Simulation summary

| Formula | Case | Method | Mean net Bader charge of Ce [e] | Mean net Bader charge of Hf [e] | Mean net Bader charge of Zr [e] | Mean net Bader charge of O [e] |
|---|---|---|---|---|---|---|
| antipolar orthorhombic (Pbca) Hf0.5Zr0.5O2 with Ce on 12.5% of the cation sites | clamped to the polar phase's (001) plane at 0% biaxial strain, in its own lowest orientation, one quasi-random Hf14Zr14Ce4O64 cell | r2SCAN+rVV10 | 2.41 | 2.73 | 2.69 | -1.34 |